- intermetallic CaAgTl (P-6m2): DFT (r2SCAN) formation energy -0.35 eV atom⁻¹
- TiNi9Sn2 (P4/mmm): DFT (r2SCAN) formation energy -0.24 eV atom⁻¹
- C11H6N2O (P21/c): r2SCAN+rVV10 formation energy 0.17 eV atom⁻¹
- Ag6S2F3 (P-1): DFT (r2SCAN) formation energy -0.67 eV atom⁻¹
- Ca3Cu3(AsO4)4 (P21/c): r2SCAN+U formation energy -1.90 eV atom⁻¹
- Y3AuGa12 (P4/mmm): DFT (r2SCAN) formation energy -0.37 eV atom⁻¹
- C14H12CuN2O10 (P-1): r2SCAN+rVV10 formation energy -0.58 eV atom⁻¹
- intermetallic BaCu2Zn9 (I41/amd): DFT (r2SCAN) formation energy -0.19 eV atom⁻¹
- K2TlAs (Pbcm): r2SCAN+rVV10 formation energy -0.43 eV atom⁻¹
- nickel platinum germanide (NiPtGe2) (Pmc21): DFT (r2SCAN) formation energy -0.37 eV atom⁻¹
- intermetallic ThNi2Sn2 (P4/nmm): DFT (r2SCAN) formation energy -0.53 eV atom⁻¹
- intermetallic Ca2In5Ga (I4/mmm): DFT (r2SCAN) formation energy -0.38 eV atom⁻¹